charge-compensated Sc-doped tetragonal Hf$_{0.5}$Zr$_{0.5}$O$_{2}$ (P42/nmc) with Sc on 6.25% of cation sites and vacancies on 1.56% of O sites, clamped to the polar phase's (111) plane at +1% biaxial strain, in its own lowest orientation, one quasi-random Hf15Zr15Sc2O63 cell
functional: r2SCAN+rVV10
effective coordination number of Sc: 6.2
average length of bonds to Sc: 2.143 Å
effective coordination number of Hf: 6.4
average length of bonds to Hf: 2.125 Å
effective coordination number of Zr: 6.6
average length of bonds to Zr: 2.150 Å